SiO$_{2}$ (001) surface (space group P2) by r²SCAN+rVV10 -> surface energy γ 0.44 J/m^2; vs experiment: SiO2 (phase not stated): mean surface energy = 0.287 J/m²
Th$_{2}$COSe (0001) surface (space group P3m1) by r2SCAN meta-GGA (remark: may be polar) -> surface energy γ 1.23 J/m^2
Ca$_{5}$P$_{3}$ (11$\bar{2}$1) surface (space group P6$_{3}$/mcm) by r²SCAN+rVV10 -> surface energy γ 0.91 J/m^2
CsFeSe2 (space group C2/c), (10-1) surface by r2SCAN meta-GGA -> surface energy γ 0.29 J/m^2
BaSe$_{3}$ (111) surface (space group P$\bar{4}$2$_{1}$m) by r2SCAN meta-GGA -> surface energy γ 0.35 J/m^2
Zn2Co3ReAsS7 (space group P-43m), (100) surface, no spin by r2SCAN meta-GGA -> surface energy γ 1.24 J/m^2
Ba$_{4}$Mn$_{2}$Hf$_{2}$O$_{11}$ (101) surface (space group P4$_{2}$/mmc) by r2SCAN meta-GGA (remark: may be polar) -> surface energy γ 1.17 J/m^2
Sc$_{3}$Pt$_{2}$In$_{3}$ (21$\bar{3}$0) surface (space group P$\bar{6}$2m) by r2SCAN meta-GGA -> surface energy γ 1.38 J/m^2
WCo$_{3}$ (11$\bar{2}$2) surface (space group P$\bar{6}$m2) by r2SCAN meta-GGA -> surface energy γ 2.20 J/m^2
Ba$_{3}$Ta$_{4}$ReO$_{15}$ (100) surface (space group P4/mbm) by r2SCAN meta-GGA -> surface energy γ 1.22 J/m^2
La$_{2}$Be$_{2}$GeSi (10$\bar{1}$2) surface (space group P$\bar{6}$m2) by r2SCAN meta-GGA -> surface energy γ 1.16 J/m^2
Sr$_{3}$N$_{2}$ (10$\bar{1}$7) surface (space group R$\bar{3}$c) by r2SCAN meta-GGA (remark: may be polar) -> surface energy γ 0.82 J/m^2
KNbSe2 (space group P21/m), (10-1) surface by r²SCAN+rVV10 -> surface energy γ 0.33 J/m^2
GaTi$_{2}$SbO$_{8}$ (111) surface (space group P2$_{1}$/c) by r2SCAN meta-GGA -> surface energy γ 0.99 J/m^2
α-Ga$_{2}$O$_{3}$ (01$\bar{1}$2) surface by r2SCAN meta-GGA -> surface energy γ 1.54 J/m^2
RuGe$_{2}$ (111) surface (space group C2/m) by r2SCAN meta-GGA -> surface energy γ 1.35 J/m^2
Na$_{2}$SnTe$_{2}$S (110) surface (space group Cmc2$_{1}$) by r²SCAN+rVV10 -> surface energy γ 0.24 J/m^2
Mn$_{2}$CuGa (112) surface (space group I4/mmm) by r2SCAN meta-GGA -> surface energy γ 1.35 J/m^2
Lu$_{3}$RhO$_{6}$ (100) surface (space group P2$_{1}$/c) by r²SCAN+rVV10 -> surface energy γ 1.91 J/m^2
MgAgIn$_{3}$Bi$_{4}$ (110) surface (space group P$\bar{4}$3m) by r²SCAN+rVV10 -> surface energy γ 0.42 J/m^2
HgSiS$_{2}$F$_{6}$ (1$\bar{1}$1) surface (space group P$\bar{1}$) by r2SCAN meta-GGA (remark: perhaps lowered by a distortion) -> surface energy γ 0.09 J/m^2
CaMnO3 (space group Cmcm), (130) surface by r2SCAN meta-GGA -> surface energy γ 1.01 J/m^2
Sb$_{4}$Se$_{3}$ (10$\bar{1}$4) surface (space group R$\bar{3}$m) by r²SCAN+rVV10 (remark: perhaps lowered by a distortion) -> surface energy γ 0.49 J/m^2
LaAl$_{7}$V$_{6}$O$_{18}$ (4$\bar{3}$$\bar{1}$1) surface (space group R$\bar{3}$) by r2SCAN meta-GGA (remark: may be polar) -> surface energy γ 1.37 J/m^2
ScMnNi$_{4}$ (331) surface (space group F$\bar{4}$3m) by r2SCAN meta-GGA -> surface energy γ 2.20 J/m^2
Bi$_{2}$Fe$_{3}$O$_{7}$ (11$\bar{1}$) surface (space group P2$_{1}$) by r²SCAN+rVV10 -> surface energy γ 0.88 J/m^2
ThCr$_{2}$Si$_{2}$ (110) surface (space group I4/mmm) by r2SCAN meta-GGA -> surface energy γ 1.90 J/m^2
Pr5GdO8 (space group P3m1), (01-13) surface by r2SCAN meta-GGA (remark: may be polar) -> surface energy γ 0.83 J/m^2
scheelite-type ScVO4 (space group I41/a), (101) surface by r2SCAN meta-GGA -> surface energy γ 0.93 J/m^2
HgReCl$_{6}$ (01$\bar{1}$2) surface (space group R$\bar{3}$) by r²SCAN+rVV10 -> surface energy γ 0.26 J/m^2
AgFe$_{2}$OF$_{5}$ (100) surface (space group Pmma) by r²SCAN+U -> surface energy γ 0.67 J/m^2
Li$_{6}$LaAs$_{3}$ (10$\bar{1}$7) surface (space group R$\bar{3}$m) by r2SCAN meta-GGA -> surface energy γ 0.69 J/m^2